With r²SCAN+rVV10, against HSE06's band edges, we obtain for a H_i center in Cu2SiSe3 in Cmc2_1, No. 36 a defect's donor level, below the conduction-band bottom of 1.28 eV, a defect's acceptor level, above the valence-band top of 0.47 eV and a defect's deepest level, from the nearer band edge of 0.47 eV.
Calculations on ordered Mg0.2Zn0.8MoAl2 in I4/m, No. 87 with r2SCAN yield a volume of 15 Å³ per atom.
Calculations on Ba4Sc2Hf2O11 (barium scandium hafnium oxide) in P4/mmm, No. 123 with r2SCAN yield a shear modulus of 80 GPa and a Young's modulus of 202 GPa.
Calculations on LiAlTe2 in Pna21 with r²SCAN+rVV10 yield a volume of 30 Å³ per atom.
Calculations on Sc2Hf3Ir3Cu2Sn2Sb3 in R3m with r2SCAN yield an electronic permittivity by r2SCAN of 16.91.
With HSE06, we obtain for MgMo2O7 (magnesium molybdenum oxide) in Pa-3, No. 205 a calculated band gap of 5.1 eV.
With LDA, we obtain for the (051) face of Zr-In-Al-Sn compound Zr5In7Al5Sn3 in F222, No. 22 a surface energy of 1.2 J/m².
With r2SCAN, we obtain for LiB4 in Cmmm a volume of 9 Å³ per atom.
With r²SCAN+rVV10, we obtain for InW3Re3S8 (indium tungsten rhenium sulfide) in R3, No. 146 a shear modulus of 46 GPa and a Young's modulus of 113 GPa.
With HSE06, we obtain for Mg17Co3O20 (magnesium cobalt oxide) in I4/m, No. 87 a calculated band gap of 4.5 eV.
With HSE06, we obtain for ordered CsGaTe1.5S0.5 in C2/c, No. 15 a calculated least direct gap of 1.81 eV, a calculated band gap with spin-orbit coupling of 1.79 eV, a density of 4.53 g/cm³ and an energy above competing phases of 40 meV/atom.
With r2SCAN, we obtain for the (100) surface of LaZr2N4 in Fd-3m (remark: perhaps lowered by a distortion) a surface energy of 1.3 J/m².
With r²SCAN+rVV10, we obtain for KSe2 (potassium selenide) in I4/mcm, No. 140 an energy of formation of -0.7 eV per atom.
With r2SCAN, we obtain for the (101) face of ZrAs2 (zirconium arsenide) in I4/mcm, No. 140 a surface energy of 1.2 J/m².
With r2SCAN, we obtain for the (0001) surface of Zr2Au2C in P-3m1 an adsorption energy of F by r2SCAN of -0.52 eV.
Calculations on LiCuO2 (lithium copper oxide) in R-3m, No. 166 with r2SCAN yield a shear modulus of 81 GPa and a Young's modulus of 202 GPa.